Zn at the Cu/TaN coincidence phase boundary, (111) plane of Cu against the Ta-terminated (0001) plane of WC-type TaN, substituting on the most open Cu site, one solute atom per 0.66 nm², matched at 4:3 surface cells, rotated by 30°, TaN strained by -0.6% and -0.6% | r²SCAN (remark: not checked against measurements; an idealized interface, with no sites tried inside the TaN) | segregation energy from a substitutional site in bulk Cu (negative if bound): 0.06 eV
the Σ59 (7-13)[11-2] symmetric tilt grain boundary in rock-salt ZrN | r²SCAN | shortest N-N distance: 2.81 Å | shortest N-Zr distance: 2.13 Å | shortest Zr-Zr distance: 3.00 Å
F occupying the oxygen site in amorphous 1:3:2 In-Ga-Zn oxide, site: O, original bonds: O–Ga 1.84 Å, O–Ga 1.85 Å, O–Zn 1.99 Å | HSE (remark: a learned potential made the glass; not checked against measurements; one site in one model) | reaction energy of filling the O vacancy (negative if favourable) (from ½F2, charge 0 when empty and +1 when filled, Fermi level at the conduction band minimum): -3.63 eV | reaction energy of filling the O vacancy (negative if favourable) (from ½F2, charge +2 when empty and +1 when filled, Fermi level at the conduction band minimum): -4.60 eV
orthorhombic Hf0.5Zr0.5O2(100) on amorphous Al2O3, Hf atom (bonded to 6 O at 1.97 to 2.44 Å; 1.3 Å into the orthorhombic Hf0.5Zr0.5O2 from the interface) in a stack | PBEsol ΔSCF on HSE06 geometries (remark: atoms' shifts narrowly missed their lab check; one small model of the interface; the alloy is an ordered stand-in; the frozen core made Hf's shifts 21% too large in test molecules) | core-level Hf 4f binding-energy shift (relative to the mean line inside the orthorhombic Hf0.5Zr0.5O2): -0.12 eV | initial-state part of the Hf 4f shift (relative to the mean line inside the orthorhombic Hf0.5Zr0.5O2): -0.24 eV | final-state (screening) part of the Hf 4f shift (relative to the mean line inside the orthorhombic Hf0.5Zr0.5O2): 0.12 eV
the gas-phase dissociative ionization e⁻ + WO2(NH2) → WO(NH2) + O⁺ + 2 e⁻ | CCSD(T)//ωB97X-D3(BJ) (remark: not checked against measurements; a large triples correction) | thermochemical threshold energy at 0 K: 21.00 eV
freestanding (011)-oriented HfO2 thin film 8 cation layers thick, cut from the ferroelectric orthorhombic Pca2_1 phase, [001] polar axis, nitrogen replacing surface oxygen, 1 × (2 N for 3 O) per face per 37 Å² | HSE06 on r²SCAN+rVV10 geometries (remark: this method missed its lab check; the k-mesh can miss a band edge) | ionisation energy (from the bulk band edge, polarization's positive face): 6.44 eV | ionisation energy (from the bulk band edge, polarization's negative face): 7.69 eV
GaAs (space group F-43m, No. 216), stretched equally in all directions within (110), thickness unconstrained | GGA-PBEsol | mean in-plane true stress (at 0.8% biaxial strain): 1.19 GPa | mean in-plane true stress (at 2% biaxial strain): 2.85 GPa | mean in-plane true stress (at 4% biaxial strain): 5.32 GPa | mean in-plane true stress (at 6% biaxial strain): 7.39 GPa | mean in-plane true stress (at 8% biaxial strain): 8.99 GPa | mean in-plane true stress (at 10% biaxial strain): 10.3 GPa
InRhLi2 (space group F-43m, No. 216), structure optimized with r2SCAN | LAK + Boltzmann transport with a constant mean free path (remark: the same calculation in r2SCAN missed its lab check; the mean Hall coefficient's sign depends on the scattering that is assumed) | ordinary weak-field Hall coefficient at 295 K (negative if electron-like): -0.333 ×10⁻¹⁰ m³/C
wurtzite Al0.67Sc0.33N(0001) film sandwiched between two Al(111) electrodes under short-circuit boundary conditions, 8 cation planes thick, ordered alloy with zigzag chains of the rarer cation, fcc Al strained to fit the film, abrupt single-domain model, with 1/3 N added for each outermost cation at its top interface, polarized toward the top interface | r²SCAN+rVV10 (remark: not checked against measurements; an electrode reconstructed) | out-of-plane polarization in the film's middle as a share of the bulk's: 100 %
Co at the (10-11)[1-210] symmetric tilt grain boundary in hcp Ru, substituting for Ru, 2.53 solute atoms per nm² | r²SCAN + Landauer transport (remark: this method missed its lab check on pure metals' clean boundaries; what a magnetic solute adds depends strongly on the functional; the functionals differ on the solute's moment; may not be converged) | specific resistance added to the clean boundary's: 0.058 fΩ m² | specific resistance: 0.343 fΩ m² | mean electron reflection probability: 35.8 % | Landauer conductance per area: 1.043 ×10¹⁵ S/m²
Ga(NMe2)3 adsorbed on α-cristobalite SiO2(101) with 4.9 single silanols per nm², molecular adsorption, coverage 0.61 nm⁻² | r²SCAN+rVV10 (remark: this method missed its lab check; counts from the monomer, though the vapour can be largely dimers; at best metastable, as a reacted form is lower in r2SCAN+rVV10) | adsorption energy (negative if bound): -1.41 eV
Mo(cyclo[CCHCHCHCH])(CH2CHCH2)(CO)2 adsorbed on Mo(321) | rev-vdW-DF2 | longest Mo-C bond length within the adsorbate: 2.66 Å | longest C-O bond length within the adsorbate: 1.40 Å
half-reaction [Ge(OH)3(H2O)2]⁺(aq) + 2 e⁻ → [Ge(OH)3]⁻(aq) + 2 H2O | ωB97M-V/SMD//B3LYP-D4 with 12 explicit outer waters plus a DLPNO-CCSD(T) correction found without them (remark: the method's mean absolute error on like measurements is 0.09 V) | standard reduction potential vs SHE: -0.46 V
2H-MoS2, nickel replacing molybdenum | r²SCAN+rVV10 with HSE06 band edges (remark: a further charge may be stable; a charge may not be stable; a lower state may be missing; this method missed its lab check) | lowest stable charge: -2 e
(Zn, Si)-codoped w-Al0.75Sc0.25N with Zn on 2.08% and Si on 2.08% of cation sites, stress-free, Al34Sc12SiZnN48 SQS supercell, one configuration, monodomain | r²SCAN (remark: not checked against measurements) | piezoelectric constant e33: 2.07 C/m² | piezoelectric constant e31: -0.67 C/m² | piezoelectric constant e15: -0.27 C/m² | piezoelectric constant e31,f of a clamped film: -1.68 C/m²
zinc-blende Si0.5Ge0.5 (space group F-43m, No. 216), platinum replacing silicon, ordered alloy, total magnetic moment 2 μB for q = 0 and 1 μB for q = -1 | HSE (remark: the same atoms are lower as another defect; the spin is unsure; from an extrapolated curve; such barriers missed their lab check, and real ones can be far lower) | classical capture barrier from the configuration-coordinate curves (electron capture at charge 0): 0.14 eV | classical capture barrier from the configuration-coordinate curves (hole capture at charge -1): 0.35 eV
gaseous RhI2⁻, triplet, anion of: rhodium diiodide | PBE0-D3(BJ)//ωB97X-D3(BJ) (remark: the singlet is spin-contaminated, so the true gap is probably about twice this) | electronic energy of the singlet relative to the triplet: 0.38 eV
gas-phase dissociative electron attachment e⁻ + SbCl2(NHMe) → SbCl2⁻ + NHMe | CCSD(T)//ωB97X-D3(BJ) (remark: not checked against measurements; a ground state's spin is unsure) | thermochemical threshold energy at 0 K: 0.81 eV
OH on CsCl-type RuSi(110) with mixed Ru/Si termination, in-plane cell area 0.97 nm² | r²SCAN+rVV10//rev-vdW-DF2 (remark: not checked against measurements) | mean formation energy per adsorbate (1.0 per nm², against H2O(g) and H2(g)): -0.41 eV | mean formation energy per adsorbate (4.1 per nm², against H2O(g) and H2(g)): -0.47 eV | mean formation energy per adsorbate (6.2 per nm², against H2O(g) and H2(g)): -0.52 eV | mean formation energy per adsorbate (8.2 per nm², against H2O(g) and H2(g)): -0.52 eV | mean formation energy per adsorbate (10.3 per nm², against H2O(g) and H2(g)): -0.48 eV
AlCl2 + NH3 dissociation channel of the isolated AlCl2(NH3) molecule | ωB97M-V//ωB97X-D3(BJ) (remark: not checked against measurements) | bond dissociation energy at 0 K: 1.12 eV
the B20 CoSi(001) / 4 atomic planes of hcp Ru(0001) / B20 CoSi(001) junction, listed from the bottom up, matched at 5:15:5 surface cells, strained by up to 1.7%, each crystal's close-packed rows turned from the last one's by 3° then 3° | PBEsol + Landauer transport (remark: the same calculation in r2SCAN missed its lab check on sharp joins of pure metals; an idealized interface; sensitive to the cell, as the crystal has few channels; its magnetic state is unsure) | specific resistance: 32.3 fΩ m² | mean electron reflection probability: 70.6 % | Landauer conductance per area: 0.02186 ×10¹⁵ S/m²
gas-phase dissociative ionization e⁻ + GeCl3(dmae) → GeCl3⁺ + dmae + 2 e⁻, dmae: 2-dimethylaminoethoxo | B2GP-PLYP-D3(BJ)//ωB97X-D3(BJ) (remark: not checked against measurements) | thermochemical threshold energy at 0 K: 12.44 eV
AlH3 + C2H4 dissociation channel of the isolated AlH3(C2H4) molecule | B2GP-PLYP-D3(BJ)//ωB97X-D3(BJ) (remark: not checked against measurements) | bond dissociation energy at 0 K: 0.40 eV
amorphous InGaZnO4, Ga atom (bonded to 4 O; 2.87 Å from the defect) at an O vacancy holding one H (charge -1; as H on metal; the missing O was bonded to 2 In and 1 Zn; nearest metals In at 2.0 Å, In at 2.1 Å, Zn at 2.4 Å, Ga at 2.8 Å and Ga at 2.9 Å) | LAK on r²SCAN geometries (remark: such values missed their lab check; a learned potential made the glass; metals trap two of the electrons, and in HSE06 such forms are almost never as stable as charge +1; the sign means little, as η is near 1) | quadrupole coupling C_Q of ⁷¹Ga: -8.8 MHz
gas-phase reaction SiCl3I → SiCl2I + Cl | a collision-limit estimate on PBE0-D3(BJ) (remark: not checked against measurements) | log10 of an upper bound on the high-pressure rate constant in s⁻¹ (200 °C): -29.7 | log10 of an upper bound on the high-pressure rate constant in s⁻¹ (300 °C): -21.4 | log10 of an upper bound on the high-pressure rate constant in s⁻¹ (400 °C): -15.6
clean TiO2(110) (rutile), ligand transfer O* + CCl4 → O-CCl3* + Cl*, which hands Cl to a top Ti atom (originally bonded to 5 O), surface area of 1.15 nm² per cell | RPBE//r²SCAN+rVV10 (remark: not checked against measurements; sensitive to the slab's thickness; the saddle may be that of another motion) | activation barrier (from the adsorbed state): 1.06 eV | transition-state energy (relative to the separated reactants): 1.51 eV | overall barrier (largest rise from any state to a later one): 1.51 eV
a-SiCN:H with 21 at.% H (modeled as Si46N32C26H28), one NH3 molecule, bottleneck of one supercell, Si8C3N5 ring, centered 1.33 Å from the nearest atom of the pristine host, shortest guest–host distance 1.70 Å for H···H | transition-state theory on r²SCAN+rVV10 (remark: not checked against measurements; the glass is a bond-switching model; bonds of the glass change; may hold only below about 10^0 Pa; for the intact gas, which may also react with the glass; counted from a lower form of the glass; a lower path may be missing; uncertain by an order of magnitude or more; a real film may be far more permeable) | log10 of the permeability in mol/(m s Pa) (that cell's, dilute gas, 25 °C): -61.2
amorphous Ta2O5 with 4.7 OH per nm², reaction O-H* + Ru(EtCp)2 → O-Ru(EtCp)* + EtCpH (Ru(EtCp)2 = bis(ethylcyclopentadienyl)ruthenium) at a full inhibitor layer of trimethoxy(propyl)silane (bound by Si(nPr)(OMe)3 + H* → SiC5H13O2* + CH4O; 1.6 per nm²), less one molecule per cell,, 1.27 nm² cell | optB88-vdW//r²SCAN+rVV10 (remark: not checked against measurements; from a constrained structure, not a true saddle; one patch of a glass that a learned potential made; the slab has a lower form) | transition-state energy (relative to the separated reactants): -0.41 eV | activation barrier (from the adsorbed state): 0.93 eV | shift of the transition-state energy by the inhibitor (inhibited less uninhibited surface, each at its best site): -0.25 eV
gas-phase DEA reaction RuO2I2 + e⁻ → RuO2I + I⁻ | PBE0-D3(BJ)//ωB97X-D3(BJ) (remark: not checked against measurements) | thermochemical threshold energy at 0 K: -1.34 eV
the first transition state in the aqueous cleavage of the Si-C bond of SiF3-CH3 (a cluster model of a low-k organosilicate) by OH⁻, 2 further explicit waters, etchant at 1 mol/L, associative path; at this point: Si-O forms and H transfer | ωB97M-V/SMD//B3LYP-D4 | Si-C Wiberg bond order (bond to the leaving group): 0.84 | intrinsic atomic orbital charge on the central Si: 2.01 e | intrinsic atomic orbital charge on the leaving C: -0.96 e | Si-O Wiberg bond order (forming bond): 0.06
SiO2 glass with six Si atoms per OH group (represented by Si36O75H6), reaction Si-OH + H2 → Si-H + H2O of one molecule with one Si-OH bond, at one 1.61 Å bond picked as typical, with the attacked Si bonded to 4 O, and the leaving O to 1 H and 1 Si at an angle of 127° to the bond, before the molecule comes | r²SCAN+rVV10 (remark: the glass is a bond-switching model) | Bader charge of the attacked Si: 3.26 e | Bader charge of the leaving O: -1.48 e
amorphous Si3N4 with 4.3 F and 4.3 NH per nm², surface Si atom (bonded to F and 3 N; 2.2 Å below the surface's top heavy atom) | r²SCAN ΔSCF on r²SCAN+rVV10 geometries (remark: its lab check passed, but had no case like this; one small patch, and a learned potential made the glass; the surface is metastable, as it has a lower form) | core-level Si 2p3/2 binding energy (from the vacuum level, calibrated to one measured line): 107.42 eV | core-level Si 2p3/2 binding-energy shift (relative to the substrate's own line): 0.41 eV | initial-state part of the Si 2p3/2 shift (relative to the substrate's own line): -0.02 eV | final-state (screening) part of the Si 2p3/2 shift (relative to the substrate's own line): 0.43 eV